Computed values

When monoclinic Zn2CdGa2GeO8 (Cm, monoclinic) (-1.5% uniaxial strain along [010]) is calculated with WC, the electron effective mass is 0.15 electron masses.
We ran DFT-PBEsol on LaYO3 (P3m1) (-1% uniaxial strain along [0001]) and found that its calculated band gap is 3.8 eV.